First-principles data

Q: What does DFT-HSE06 give for the (100) surface of Sc4CS3 (I4/mmm) (5.0 Å film)?
A: The calculated energy band gap is 0.00 eV.

Task: estimate the HSEsol result for the (100) surface of Pd5Sn (C2/m) (12.4 Å film).
Answer: near-Fermi-level density of states (DOS, window half-width ≈ 0.2 eV) 0.374 states/eV per atom

Task: estimate the DFT-HSE06 result for BaZrO3 (I4/mcm).
Answer: length of lattice vector a 5.927 Å, c-axis length 8.386 Å, density 6.235 g cm⁻³, mean distance to the closest neighbouring atom 2.260 Å and average bond length from Zr to its 6 closest atoms 2.097 Å
In the lab, BaZrO3 (cubic, Pm-3m) shows a density of 6.26 g/cm³ (theoretical density).

Task: estimate the optPBE-vdW result for a neutral boron-on-nickel antisite defect (site 2 of 3) in hexagonal Ni7B3 (P6_3mc, hexagonal) (cell size N_atoms = 40).
Answer: near-Fermi-level density of states (DOS, window half-width ≈ 0.4 eV) 0.622 states/eV per atom

Q: What does DFT-PBEsol give for a film with its surfaces parallel to the (110) planes of Y3Zn2Ga (≈8 Å thick, Ga → In substitution at the outermost Ga sites)?
A: The mean distance to the closest neighbouring atom is 3.002 Å, the distance between the outermost atomic planes is 5.447 Å and the nearest-neighbour distance from a substitution site to the rest of the slab is 3.110 Å.

Task: estimate the DFT-PBEsol result for a (100)-oriented tetragonal Sr2TaO4 surface (I4/mmm, tetragonal) (8.0 Å thick).
Answer: vacuum work function 2.56 eV

Q: What does DFT-HSE06 give for a neutral indium-on-palladium antisite defect in tetragonal HfPd2In (P4/mmm, tetragonal) (vs. pure elements, 32 atoms/cell) (remark: doubtful: it includes the strain energy of another functional's geometry)?
A: The formation energy is 1.78 eV.

Q: What does PBEsol+DMFT give for tetragonal Hf2NbCN2 (I4mm, tetragonal)?
A: The maximum PM-phase persistent d-shell moment is 0.123 μ_B, the max. instantaneous d moment is 1.619 μ_B and the effective mass enhancement is 1.070.

Task: estimate the DFT-HSE06 result for orthorhombic CoPSe (Pca2_1, orthorhombic).
Answer: electron effective mass 1.53 m_e

Q: What does PBEsol+SOC give for vanadium substituting for tin in tetragonal Sr2SnO4 (P4_2/ncm, tetragonal) (1 of 4 replaced)?
A: The cell spin magnetic moment is 1.002 μ_B, the maximum site-projected spin moment is 0.925 μ_B and the magnitude of the largest atomic orbital magnetic moment is 0.055 μ_B.

Q: What does DFT-HSE06 give for a (110)-oriented monoclinic K2PuCl6 surface (C2/m, monoclinic) (11.7 Å thick)?
A: The net spin moment is 0.44 μ_B/atom.

Task: estimate the DFT-PBEsol result for a film with its surfaces parallel to the (110) planes of CaMgY2 (~8 Å thick, indexed on the ordered crystal's axes, outermost Ca replaced by Ba).
Answer: near-Fermi-level density of states (DOS, window half-width ≈ 0.2 eV) 1.736 states/eV per atom